Task: estimate the RPBE//rev-vdW-DF2 result for the reaction MoCp2Cl2* → Mo(cyclo[CCHCHCHCH])CpCl2* + H* on Mo(110) precovered with 9.1 CO per nm² (periodic surface cell of 1.75 square nanometres) (remark: any barrier to entering the layer is left out).
Answer: Ea,app (from the gas-phase reactant) 2.33 eV